Ag2CdSiS2Se2 (C2)
functional: HSE06
shortest distance from Cd to its first shell of neighbours: 2.592 Å
longest distance from Cd to its first shell of neighbours: 2.673 Å

MgCd3Se4 (C2/m)
functional: HSE06
shortest distance from Cd to its first shell of neighbours: 2.817 Å
longest distance from Cd to its first shell of neighbours: 2.845 Å

Ti2CdI4 (C2/m)
functional: r2SCAN
shortest distance from Cd to its first shell of neighbours: 3.735 Å
longest distance from Cd to its first shell of neighbours: 4.096 Å